Calculated properties

Zr5Ni2Ag (#115) / r²SCAN / DOS within ~0.2 eV of EF: 0.798 states/eV per atom
Cs2TcFCl5 (#107) / r²SCAN / average volume per atom: 29.5 Å^3/atom
Ga2Al4P5As (#156) / r²SCAN / electron effective mass: 0.34 m0
Ir2PtAl3 (P4/mmm), on the lattice of Co2PtAl3 / HSE06 / calculated band gap: 0.00 eV
VPd (#123), lattice parameters set to VAu values / PBEsol / DOS within ~0.4 eV of EF: 1.131 states/eV per atom
VF3 (#221) / PBEsol / C12: 37.52 GPa / C44: 24.24 GPa / largest single-site spin moment (m_max): 1.854 μB / Poisson's ratio (Voigt–Reuss–Hill average): 0.318 / speed of sound (longitudinal, polycrystalline): 7.665 km/s / polycrystalline transverse sound velocity: 3.964 km/s
Ba2FePtO6 (#225) / MS2 / magnetic moment: 0.60 μB per atom
CsHS (P21/m) / r²SCAN (remark: doubtful) / directional harmonic mean hole mass ⟨1/mh*⟩⁻¹: 1.315 m0